First-principles data

| formula | symmetry | system | method | remark | result |
|---|---|---|---|---|---|
| monoclinic HfO2 | P2_1/c, no. 14 | carbon replacing oxygen (C_O), 3-coordinate O site, mean O–Hf bond length 2.08 Å, spin-only moments 1 μB (charge +3) and 0 μB (charge +2) | DD-r2SCAN | it has rearranged away from the named sites; one charge is never the lowest (negative U); the spin is unsure; the host also self-traps holes; such values missed their lab check | FWHM at 0 K of the luminescence from hole capture by a centre of charge +2 0.57 eV |
| clean NiSi(010) surface (indexed in Pnma with b as the shortest axis) | - | Mo atom (in C5MoO5; bonded to 5 C, and to Si and 2 Ni of the surface) of reacted Mo(CO)6 (split into C5MoO5 (on Ni and Si) and CO (on Ni)), θ = 0.89 nm⁻² | r2SCAN ΔSCF on r2SCAN+rVV10 geometries | not checked against measurements; the thin slab distorts; the surface is metastable, as it has a lower form; other products may be lower; less sure for a transition metal in a compound | Mo 3d5/2 binding energy plus the adsorbate-free surface's work function minus the 3d5/2 binding energy of Mo bonded to 6 C in gaseous molybdenum hexacarbonyl -2.01 eV; initial-state part of the Mo 3d5/2 shift (relative to Mo bonded to 6 C in gaseous hexacarbonylmolybdenum, after adding the adsorbate-free surface's work function) 0.18 eV; final-state (screening) part of the Mo 3d5/2 shift (relative to Mo bonded to 6 C in gaseous hexacarbonylmolybdenum, after adding the adsorbate-free surface's work function) -2.19 eV |
| wurtzite GaN with Sc on 25% of the cation sites | - | stress-free, one quasi-random Ga36Sc12N48 cell, single domain | r²SCAN | not checked against measurements | e33 1.43 C/m2; e31 -0.49 C/m2; e15 -0.25 C/m2; effective e31 of a clamped film -1.11 C/m2 |
| non-crystalline In–Ga–Zn oxide with [In]:[Ga]:[Zn] = 2:1:1 | - | O atom (neighbours In at 2.09 Å (which has 5 O), Ga at 2.11 Å (5 O), In at 2.28 Å (5 O), In at 2.31 Å (6 O); 2.58 Å from the defect) at an O vacancy (charge +1; the missing O was bonded to 3 In and 1 Ga; nearest metals In at 1.9 Å, In at 2.0 Å, Ga at 2.4 Å, In at 2.8 Å and Zn at 3.3 Å) | HSE06 on r2SCAN geometries | a learned potential made the glass; it may ionize in a larger cell; this form is never the stable one in HSE06 | s-like net spin within the atom's PAW radius 0.008 electrons; p-projected spin density integrated over the atomic PAW sphere 0.043 electrons |
| wurtzite GaN doped with 33.3% Sc on the cation sites | - | (0001) film, equibiaxial strain 0%, one SQS realization, cell contents Ga32Sc16N48 | r²SCAN | not checked against measurements | basal-plane static dielectric constant at fixed strain 10.71; κ_33 (static, fixed strain) 13.19 |
| the reaction H2* → 2 H* on Ir(111) precovered with 6.8 I per nm² | - | 1.03 nm² cell | optB88-vdW//rev-vdW-DF2 | not checked against measurements; an adsorbed state may be short-lived | Δ_rE for separately adsorbed species 0.16 eV |
| the aqueous cleavage of the B-F bond of [B(OH)F2-F]⁻ by acid hydrolysis with H3O⁺ | - | 3 further explicit waters, etchant at 1 mol/L, dissociative path | PBE0-D3(BJ)/SMD//B3LYP-D4 | this method missed its lab check; rough, as its top isn't a saddle | Gibbs free energy barrier at 25 °C (largest rise from the reactants or any preceding minimum) 70.2 kJ/mol; base-10 logarithm of the per-bond Eyring rate in s⁻¹ at 25 °C and an etchant concentration of 1 mol L⁻¹ 0.5 |
| gas-phase dissociative electron attachment e⁻ + GaMeI → GaI + CH3⁻ | - | - | r2SCAN-D4//ωB97X-D3(BJ) | not checked against measurements | reaction threshold energy from thermochemistry at 0 K 1.08 eV |
| ferroelectric LiTaO3 | R3c, no. 161 | arsenic at an interstitial site (As_i), using elemental reference phases for the atomic chemical potentials | HSE06 | a lower state may be missing; not checked against measurements | defect formation energy at the valence band maximum (q = -1) 10.27 eV; defect formation energy at the valence band maximum (q = -3) 19.52 eV |
| gas-phase abstraction pathway from MoO2Br2 + CH3 to MoO2Br + CH3Br | - | - | transition-state theory with Eckart tunneling on PBE0-D3(BJ)//ωB97X-D3(BJ) | not checked against measurements | log10 rate constant (cm3 molecule-1 s-1, 100 °C, high-P limit) -17.2; log10 rate constant (cm3 molecule-1 s-1, 200 °C, high-P limit) -16.2; log10 rate constant (cm3 molecule-1 s-1, 300 °C, high-P limit) -15.6; log10 rate constant (cm3 molecule-1 s-1, 400 °C, high-P limit) -15.2 |
| cubic BAs | F-43m | interstitial Ti, in the growth that favours it most, with chemical potentials relative to the elements of -2.88 eV for Ti | r2SCAN with HSE06 band edges | a lower state may be missing; the defect may not keep this charge in a larger cell; an unsure finite-size correction; not checked against measurements | defect formation energy at the valence band maximum (q = +3) 5.80 eV |
| InGaZnO4 (amorphous, quench rate = 3 K/ps) | - | In atom (bonded to 5 O at 2.06 to 2.23 Å), sample 2, generated by quenching, no defect introduced | HSE06 on r2SCAN geometries | such values missed their lab check, which had only other elements; a learned potential made the glass; the sign means little, as η is near 1 | ¹¹⁵In quadrupolar coupling constant C_Q 250 MHz |